{"compound": "PtNiGe₂", "space_group": "Pmc2₁, no. 26", "method": "GGA-PBE", "density of states within about 0.2 eV of the Fermi level [states/eV per atom]": 0.262}
{"compound": "HfZrTiN₃", "space_group": "Imm2, no. 44", "system": "(0 1 0) face, film 4.5 angstroms in thickness", "method": "r2SCAN+rVV10", "remark": "doubtful", "density of states within about 0.2 eV of the Fermi level [states/eV per atom]": 0.457}
{"compound": "ordered Hf₀.₅Zr₀.₅N", "space_group": "C2/m, no. 12", "method": "PW91", "density of states within about 0.2 eV of the Fermi level [states/eV per atom]": 0.306}
{"compound": "TaW", "space_group": "Cmmm, no. 65", "system": "(0 1 0) face, film 13.9 angstroms in thickness", "method": "GGA-PBEsol", "density of states within about 0.2 eV of the Fermi level [states/eV per atom]": 0.859}
{"compound": "NbAsP", "system": "(100) slab, ~8 Å thick, indexed on the ordered crystal's axes, outermost As replaced by Ge", "method": "LDA", "density of states within about 0.2 eV of the Fermi level [states/eV per atom]": 0.505}
{"compound": "RhCo", "space_group": "R-3m", "system": "(10-11) surface, 9.0 Å film", "method": "r²SCAN", "density of states within about 0.2 eV of the Fermi level [states/eV per atom]": 1.179, "spin polarisation near the Fermi level [%]": -30.74, "largest spin moment on one atom [μB]": 2.164}
{"compound": "TiPtSi2", "space_group": "Pmn21", "system": "(100) surface, 8.0 Å film", "method": "GGA-PBEsol", "density of states within about 0.2 eV of the Fermi level [states/eV per atom]": 0.495}
{"compound": "TiSiGe", "space_group": "F222, no. 22", "system": "(1 1 0) face, film 6.3 angstroms in thickness", "method": "GGA-PBEsol", "density of states within about 0.2 eV of the Fermi level [states/eV per atom]": 0.512}
{"compound": "MnP-type PtSi", "method": "optB88-vdW", "density of states within about 0.2 eV of the Fermi level [states/eV per atom]": 0.230}
{"compound": "Hf₃VSe₈", "space_group": "C2/m, no. 12", "system": "two-dimensional (2D) nanosheet, 2 ML", "method": "PBE+rVV10L", "remark": "doubtful", "density of states within about 0.2 eV of the Fermi level [states/eV per atom]": 0.484}
{"compound": "CrB-type CaSi", "system": "(0 0 1) face, film 5.8 angstroms in thickness", "method": "r2SCAN+D3(BJ)", "density of states within about 0.2 eV of the Fermi level [states/eV per atom]": 1.062}
{"compound": "PtCdAl₂", "space_group": "P-3m1, no. 164", "system": "(10-10) face, film 10.7 angstroms in thickness", "method": "GGA-PBEsol", "density of states within about 0.2 eV of the Fermi level [states/eV per atom]": 0.371}
{"compound": "CsZr₂As₂", "space_group": "I4/mmm, no. 139", "system": "(1 0 0) face, film 9.1 angstroms in thickness", "method": "GGA-PBEsol", "density of states within about 0.2 eV of the Fermi level [states/eV per atom]": 0.651}
{"compound": "B11 TiCu", "system": "(1 1 0) face, film 8.8 angstroms in thickness", "method": "GGA-PBE", "density of states within about 0.2 eV of the Fermi level [states/eV per atom]": 0.842}
{"compound": "PtGe₂", "system": "(100) slab, thickness ≈ 12 Å, Cu substituted for the outermost Ge", "method": "GGA-PBE", "density of states within about 0.2 eV of the Fermi level [states/eV per atom]": 0.470}
{"compound": "Cd", "space_group": "I4/mmm", "system": "(001) surface, 10.1 Å film", "method": "r²SCAN", "remark": "doubtful", "density of states within about 0.2 eV of the Fermi level [states/eV per atom]": 0.485}
{"compound": "CeLaTe₆", "space_group": "Amm2, no. 38", "system": "two-dimensional (2D) nanosheet, 1 ML", "method": "PBE+D3(BJ)", "remark": "doubtful", "density of states within about 0.2 eV of the Fermi level [states/eV per atom]": 0.707, "spin polarisation near the Fermi level [%]": 56.36}
{"compound": "Sc₂Pt₃Si₂", "system": "(010) slab, thickness ≈ 13 Å, La substituted for the outermost Sc", "method": "GGA-PBEsol", "density of states within about 0.2 eV of the Fermi level [states/eV per atom]": 0.386}
{"compound": "PtAuSn₈", "space_group": "C222, no. 21", "system": "(1 0 0) face, film 12.9 angstroms in thickness", "method": "optB86b-vdW", "remark": "doubtful: the cells may differ in a second way, such as a distortion that only some of them made, so their differences needn't come from the stated change", "density of states within about 0.2 eV of the Fermi level [states/eV per atom]": 0.458}
{"compound": "PdNiGe2", "space_group": "Pmn21", "system": "(100) surface, 7.0 Å film", "method": "GGA-PBEsol", "density of states within about 0.2 eV of the Fermi level [states/eV per atom]": 0.460}
{"compound": "YRh2Ge2", "space_group": "I4/mmm", "system": "(100) surface, 8.2 Å film", "method": "GGA-PBEsol", "density of states within about 0.2 eV of the Fermi level [states/eV per atom]": 0.546}
{"compound": "LaSi", "space_group": "Cmcm, no. 63", "method": "GGA-PBE", "density of states within about 0.2 eV of the Fermi level [states/eV per atom]": 0.753}
{"compound": "IrPtSi₂", "space_group": "P2₁/m, no. 11", "system": "(0 0 1) face, film 12.1 angstroms in thickness", "method": "GGA-PBEsol", "density of states within about 0.2 eV of the Fermi level [states/eV per atom]": 0.307}
{"compound": "B2 WMo", "space_group": "Pm-3m", "system": "(110) surface, 17.8 Å film", "method": "r2SCAN+rVV10", "density of states within about 0.2 eV of the Fermi level [states/eV per atom]": 0.581}
{"compound": "LiFe₂ZnAs₂", "space_group": "Pmma, no. 51", "system": "(1 1 0) face, film 3.8 angstroms in thickness", "method": "vdW-DF", "remark": "doubtful", "density of states within about 0.2 eV of the Fermi level [states/eV per atom]": 1.052}
{"compound": "TaN", "system": "(10-10) film, about 8 Å thick", "method": "WC", "density of states within about 0.2 eV of the Fermi level [states/eV per atom]": 0.388}
{"compound": "Be₂MnCo", "space_group": "Fm-3m, no. 225", "system": "(1 1 0) face, film 5.6 angstroms in thickness", "method": "optB88-vdW", "density of states within about 0.2 eV of the Fermi level [states/eV per atom]": 0.692, "spin polarisation near the Fermi level [%]": -22.82, "largest spin moment on one atom [μB]": 3.028}
{"compound": "Sn", "space_group": "Fm-3m, no. 225", "method": "LDA", "density of states within about 0.2 eV of the Fermi level [states/eV per atom]": 0.509, "mean Fermi velocity [10⁵ m/s]": 15.61}
{"compound": "SiAl₂", "space_group": "P-3m1, no. 164", "system": "(10-10) face, film 22.2 angstroms in thickness", "method": "GGA-PBE", "density of states within about 0.2 eV of the Fermi level [states/eV per atom]": 0.396}
{"compound": "Cu₃Al", "space_group": "P2₁/m, no. 11", "system": "(0 1 0) face, film 6.7 angstroms in thickness", "method": "PBE+D3", "remark": "doubtful", "density of states within about 0.2 eV of the Fermi level [states/eV per atom]": 0.313}
{"compound": "Ta₄WTiC₆", "space_group": "C2/m, no. 12", "system": "(0 1 0) face, film 14.1 angstroms in thickness", "method": "GGA-PBE", "density of states within about 0.2 eV of the Fermi level [states/eV per atom]": 0.401}
{"compound": "PdCuSn₂", "space_group": "Pnnm, no. 58", "method": "RPBE", "density of states within about 0.2 eV of the Fermi level [states/eV per atom]": 0.342}